First-principles data

## tetragonal Y3Bi2Te (space group I4/mmm)
the Boltzmann equation for a metal (r²SCAN, scaled by Ziman's formula, with PBEsol's spin-orbit correction) results
ρ_ph(77 K) from Ziman's resistivity formula: 5.23 μΩ·cm

## rhombohedral TaNbC2 (space group R-3m)
the Boltzmann equation for a metal (r²SCAN, scaled by Ziman's formula, with PBEsol's spin-orbit correction) results
ρ_ph(77 K) from Ziman's resistivity formula: 3.25 μΩ·cm

## cubic Hf3ZrC4 (space group Pm-3m)
the Boltzmann equation for a metal (r²SCAN, scaled by Ziman's formula, with PBEsol's spin-orbit correction) results
ρ_ph(77 K) from Ziman's resistivity formula: 1.14 μΩ·cm